First-principles data

Calculations on RhSe (space group R3m) with r²SCAN yield a 4d orbital population per Rh atom (occupied states) of 8.2, a band center ε_4d − EF of occupied Rh states of -2.53 eV, a 4p orbital population per Se atom (occupied states) of 4.2 and a band center ε_4p − EF of occupied Se states of -4.56 eV.